Calculated properties

interstitial hydrogen in amorphous InGaZnO4 quenched at 270 K/ps, charge state +1, hydroxyl group, bonds O–Zn 2.05 Å, O–Ga 2.06 Å, O–In 2.59 Å, nearest H···O contact 2.23 Å
functional: DFT (r2SCAN)
remark: a learned potential made the glass; this method's wavenumbers just missed their lab check
harmonic ν(O-H): 3566 cm⁻¹
O–H bond length: 0.976 Å
Bader charge of H: 0.60 e